Simulation summary

r2SCAN+rVV10 predicts that GeP [P-3m1] has an avg. Im ε_inter for λ from 800 to 2500 nm of 12.